DFT results

TaPd9Ga2 (P4/mmm), neutral Pd-on-Ga antisite, 48-atom cell by r²SCAN → N(E) within ~0.4 eV of E_F 0.537 states/eV per atom
SrAu11Cu (P-1), neutral Au vacancy defect (next to 12 Au, 1 Cu and 1 Sr), 26-atom cell by HSE06 (remark: doubtful) → N(E) within ~0.4 eV of E_F 0.203 states/eV per atom
BaUTe4 (C2/m) by LDA (remark: doubtful) → net magnetic moment μ 0.33 Bohr magnetons per atom
Y2Ni4ZnAs3 (P-4m2), neutral As vacancy defect (4-fold site), 30-atom cell, from the pure elements by optB86b-vdW (remark: doubtful: it includes the strain energy of another functional's geometry) → E_f 3.00 eV